Simulation summary

[r2SCAN+rVV10//rev-vdW-DF2] elementary step CCCH2O* + * → CH2CC* + O* on Cu(111) (remark: not checked against measurements): ΔE of reaction with adsorbates at infinite separation = 0.05 eV
[transition-state theory on rev-vdW-DF2//r2SCAN+rVV10] amorphous Al2O3 with 7.2 OH per nm², reaction Ru(PhEt)(Et-chd) → Ru(PhEt)* + Et-chd (Ru(PhEt)(Et-chd) = (1-ethyl-1,4-cyclohexadiene)(ethylbenzene)ruthenium), 1.11 nm² cell, gas at 10 Pa (remark: this method missed its lab check on sticking probabilities; a lower path may exist; an upper limit; from a constrained structure, not a true saddle; one patch of a glass that a learned potential made; the slab has a lower form; with estimated vibrations): log₁₀ of the net reaction rate per surface site (s⁻¹) at 150 °C, side reactions ignored = -21.5, log₁₀ of the net reaction rate per surface site (s⁻¹) at 250 °C, side reactions ignored = -17.5, log₁₀ of the net reaction rate per surface site (s⁻¹) at 350 °C, side reactions ignored = -15.0, log₁₀ of the net reaction rate per surface site (s⁻¹) at 450 °C, side reactions ignored = -13.2